Calculated properties

Within DFT-LDA, a GaSc(100) slab (space group Cmcm) (7.9 Å thick film) is found to have a density of states within about 0.2 eV of the Fermi level of 1.104 states/eV per atom.

Within r²SCAN+SOC, a substitutional Zn impurity at the Pt site (Zn_Pt) (site 2 of 2) in Ni3Ti-type Pt3Ti (1 of 24 replaced) (remark: doubtful: it includes the strain energy of another functional's geometry) is found to have a substitution energy of 0.36 eV.

ZnMg2CdS4 (space group C2) was studied in r2SCAN meta-GGA, where its lattice constant a equals 7.971 Å, its lattice constant b equals 11.30 Å, its lattice constant c equals 5.636 Å, its density equals 3.280 g/cm³, its mean distance to the nearest neighbour equals 2.398 Å and its mean distance from Mg to its 4 nearest neighbours equals 2.443 Å.

Within WC, an IrMg2Si2(100) slab (space group P4/mbm) (15.5 Å thick film) is found to have a density of states within about 0.2 eV of the Fermi level of 0.385 states/eV per atom.